Formula	Case	Functional	Remark	Log10 of the prefactor in s⁻¹ (including the zero-point term, 25 °C)	Log10 of the rate constant in s⁻¹ (once the molecule is beside the bond, 400 °C)	Log10 of the rate per bond in s⁻¹ (in equilibrium with the gas at 1 bar, 400 °C)	Log10 of the prefactor in s⁻¹ (including the zero-point term, 400 °C)	Log10 of the rate constant in s⁻¹ (once the molecule is beside the bond, 900 °C)	Log10 of the rate per bond in s⁻¹ (in equilibrium with the gas at 1 bar, 900 °C)
BPSG with an atomic ratio B:P:Si = 3:2:14 (modeled as Si$_{28}$B$_6$P$_4$O$_{75}$)	reaction P=O + NH3 → P(NH2)-OH of one molecule with one P=O bond, at one 1.45 Å bond picked for a low transition state, with the attacked P bonded to O at 1.45, O at 1.56, O at 1.57 and O at 1.58 Å, and the double bond's O to P at 1.45 Å, the 1st of 2 such	transition-state theory on r2SCAN+rVV10	not checked against measurements; the glass is a bond-switching model; no tunnelling or back reaction	12.4	0.3	-2.1	11.5	4.8	1.1